Calculated properties

At the B3LYP-D4/C-PCM with 12 explicit outer waters level, aqueous-phase [Cr(NH₃)₄(OH)(H₂O)]2+ (octahedral, S = 3/2) shows a d_av(Cr–N_ammine) of 2.087 Å, a mean Cr–OH bond distance of 1.948 Å, a mean chromium–oxygen distance for inner-sphere water ligands of 2.058 Å, a hydrogen-bond number N_HB (donor: solute, acceptor: outer waters) of 10 and a H-bond count with outer waters (solute as acceptor) of 2.